Simulation summary

formula & symmetry & case & theory & theoretical band gap [eV] \\
\hline
barium aluminum tantalate (Ba$_{2}$AlTaO$_{6}$) & #47 & on the lattice of Pb2AlTaO6 & DFT-HSE06 & 2.2 \\
sodium silver selenide NaAgSe & #67 & on the lattice of NaAgS & DFT-r2SCAN & 2.3 \\
gold copper gallium oxide AuCuGa$_{2}$O$_{4}$ & #187 & at 8 GPa & DFT-HSE06 & 1.6 \\
lead germanide Pb$_{3}$Ge$_{7}$ & #160 & on the lattice of Sn3Ge7 & DFT (LDA) & 0.0 \\
Al$_{3}$PAs$_{2}$ & #139 & - & DFT-r2SCAN & 0.0 \\
AlBNP & P3m1 & -1.5% biaxial strain in the (0001) plane & HSE12s & 1.8 \\
InGa$_{4}$P$_{2}$As$_{3}$ & #119 & - & DFT-HSE06 & 1.5 \\
Sn2GeSi & I-42d & - & DFT-HSE06 & 0.6 \\
Bi4SSeTe4 & #8 & - & mTASK & 1.5 \\
indium gallium aluminum phosphide InGa$_{5}$Al$_{2}$P$_{8}$ & #160 & on the lattice of InGa5Al2As8 & HLE16 & 1.1 \\
BaAl$_{2}$Ge$_{2}$O$_{8}$ & #147 & - & WC & 4.1 \\
sodium gold telluride NaAuTe & #216 & - & SCAN0 & 0.5 \\